Computed values

C22H36N6NiO2S4 (P-1) was studied in r2SCAN+rVV10 shifted to the HSE06 gap, where its theoretical maximum power conversion efficiency of a 0.5 μm thick solar cell from direct absorption equals 12.0 %.

TlAg2CaCl8 (P2/m) was studied in r2SCAN+rVV10 shifted to the HSE06 gap, where its theoretical maximum power conversion efficiency of a 0.5 μm thick solar cell from direct absorption equals 16.4 %.

Within r2SCAN+U shifted to the HSE06 gap, Fe2Al9Si4O24 (C2/m) is found to have a theoretical maximum power conversion efficiency of a 0.5 μm thick solar cell from direct absorption of 2.1 %.

Within r2SCAN+rVV10 shifted to the HSE06 gap, KAg2NpCl8 (P-1) is found to have a theoretical maximum power conversion efficiency of a 0.5 μm thick solar cell from direct absorption of 1.6 %.

La2MgFeO6 (C2/m) was studied in r2SCAN+U shifted to the HSE06 gap, where its theoretical maximum power conversion efficiency of a 0.5 μm thick solar cell from direct absorption equals 11.5 %.

Within r2SCAN+rVV10 shifted to the HSE06 gap, Na(NO3)2(O2) (P-1) is found to have a theoretical maximum power conversion efficiency of a 0.5 μm thick solar cell from direct absorption of 14.6 %.

C6H5N3O2 (P2_12_12_1) was studied in r2SCAN+rVV10 shifted to the HSE06 gap, where its theoretical maximum power conversion efficiency of a 0.5 μm thick solar cell from direct absorption equals 3.6 %.

KBrF (I4/mmm) was studied in r2SCAN+rVV10 shifted to the HSE06 gap, where its theoretical maximum power conversion efficiency of a 0.5 μm thick solar cell from direct absorption equals 0.5 %.

C32H16Cl2GeN8 (P-1) was studied in r2SCAN+rVV10 shifted to the HSE06 gap, where its theoretical maximum power conversion efficiency of a 0.5 μm thick solar cell from direct absorption equals 21.4 %.

Within r2SCAN+U shifted to the HSE06 gap, Cs3U2SCl10 (I4/mmm) is found to have a theoretical maximum power conversion efficiency of a 0.5 μm thick solar cell from direct absorption of 16.0 %.